alpha-Al2O3 (R-3c), Mg on Al's site next to interstitial H, charge +2, spin 1, about C1 symmetry, nucleus: H with 1 O at 0.99 Å, part of the defect, 2.9 Å from the atom with the most spin
functional: DD-PBE0 on HSE06 geometries
¹H Fermi contact coupling: -0.24 MHz
T(¹H) (A∥ = A$_{iso}$ + 2T): 2.42 MHz
local spin population from Voronoi analysis: 0.001 electrons

sinoite (N$_{2}$OSi$_{2}$), (H$_\text{i}$ + Al$_\text{Si}$) complex, charge +1, spin 1/2, about C1 symmetry, nucleus: H with 1 N at 1.03 Å, part of the defect, 3.11 Å from the atom with the most spin
functional: r²SCAN on HSE06 geometries
¹H Fermi contact coupling: -0.40 MHz
T(¹H) (A∥ = A$_{iso}$ + 2T): 1.38 MHz
local spin population from Voronoi analysis: 0.000 electrons

beta-N$_{4}$Si$_{3}$, (H$_\text{i}$ + Si$_\text{N}$) complex, charge +1, spin 1/2, on the N site with 3 Si at a mean 1.74 Å, about Cs symmetry, nucleus: H with 1 Si at 1.47 Å, part of the defect, 1.47 Å from the atom with the most spin
functional: r²SCAN on HSE06 geometries
remark: this charge is never the stable one
¹H Fermi contact coupling: -14.9 MHz
T(¹H) (A∥ = A$_{iso}$ + 2T): 3.76 MHz
local spin population from Voronoi analysis: 0.001 electrons

4H-CSi (P6$_{3}$mc), (H$_\text{i}$ + H$_\text{i}$) complex, 4H polytype, charge -1, spin 1/2, about C1 symmetry, nucleus: H with 3 Si at 1.90 to 1.97 Å and 3 C at 2.00 to 2.12 Å, part of the defect and with the most spin
functional: r²SCAN on HSE06 geometries
remark: this charge is never the stable one
¹H Fermi contact coupling: 995 MHz
T(¹H) (A∥ = A$_{iso}$ + 2T): -0.98 MHz
local spin population from Voronoi analysis: 0.441 electrons

α-quartz O$_{2}$Si (P3$_{2}$21), (H$_\text{i}$ + Hf$_\text{Si}$) complex, charge 0, spin 1/2, about C1 symmetry, nucleus: H with 6 O at 2.30 to 2.53 Å and 1 Hf at 2.34 Å, part of the defect and with the most spin
functional: hybrid DFT (HSE06)
remark: this charge is never the stable one
¹H Fermi contact coupling: 1397 MHz
T(¹H) (A∥ = A$_{iso}$ + 2T): 5.03 MHz
local spin population from Voronoi analysis: 0.810 electrons
atomic s spin population ρ$_{s}$ (PAW sphere): 0.373 electrons
p-projected spin magnetization within the atom's PAW sphere: 0.001 electrons

monoclinic HfO2 (P21/c), F on O's site next to interstitial H, charge -1, spin 1/2, on the O site with 3 Hf at a mean 2.08 Å, about C1 symmetry, nucleus: H with 2 Hf at 2.00 to 2.05 Å, 1 F at 2.14 Å and 3 O at 2.20 to 2.25 Å, part of the defect, 3.11 Å from the atom with the most spin
functional: PBEsol on HSE06 geometries
remark: this charge is never the stable one
¹H Fermi contact coupling: -0.32 MHz
T(¹H) (A∥ = A$_{iso}$ + 2T): 0.78 MHz
local spin population from Voronoi analysis: 0.001 electrons